Calculated properties

Compound; Case; Theory; Remark; Typical distance from C to the nearest C [Å]; Typical distance from C to the nearest Al [Å]; Typical distance from C to the nearest Ni [Å]; Typical distance from Al to the nearest Al [Å]; Typical distance from Al to the nearest Ni [Å]; Typical distance from Ni to the nearest Ni [Å]
amorphous Ni45Al30C25; melt-quenched; DFT-PBEsol; "some light atoms bonded to each other; not fully relaxed; a learned potential made the glass"; 1.40; 2.16; 1.91; 2.74; 2.38; 2.46